First-principles data

With r2SCAN+U+rVV10, we obtain for monoclinic NaMnF4 [C2/c, #15] a largest atomic moment of 3.22 μB, a magnetisation of 0.00 T and a lead of parallel spins over the best other order of -4 meV per magnetic atom. In the lab, NaMnF4 (phase not stated) shows an ordered moment of 3.52 μB (for Mn, 4 K, neutron powder diffraction).
Calculations on trigonal VReCl6 [P31m, #157] with r2SCAN+U yield a largest atomic moment of 2.23 μB and a magnetisation of 0.00 T.
With r2SCAN, we obtain for monoclinic NaOsSiO5 [C2/c, #15] a largest atomic moment of 1.11 μB, a magnetisation of 0.00 T and a lead of parallel spins over the best other order of -222 meV per magnetic atom.
With r2SCAN, we obtain for orthorhombic GdYbLuO4 [Pmc2_1, #26] a largest atomic moment of 6.84 μB, a magnetisation of 0.00 T and a lead of parallel spins over the best other order of -0.4 meV per magnetic atom.
Calculations on tetragonal YbOBr [P4/nmm, #129] with r2SCAN yield a largest atomic moment of 0.91 μB, a magnetisation of 0.19 T and a lead of parallel spins over the best other order of 0.0 meV per magnetic atom.
Calculations on monoclinic MnFeF6 [P2_1/c, #14] with r2SCAN+U (remark: the magnetic order is undecided) yield a largest atomic moment of 4.09 μB, a magnetisation of 0.46 T and a lead of parallel spins over the best other order of -52 meV per magnetic atom.
With r2SCAN+U+rVV10, we obtain for monoclinic SrFeGaO4 [P2/m, #10] (remark: the magnetic order is undecided) a largest atomic moment of 3.98 μB, a magnetisation of 0.65 T and a lead of parallel spins over the best other order of 0.0 meV per magnetic atom.
Calculations on Li2Co2GeO5 [P-1] with r2SCAN+U yield a largest atomic moment of 2.59 μB, a magnetisation of 0.38 T and a lead of parallel spins over the best other order of -25 meV per magnetic atom.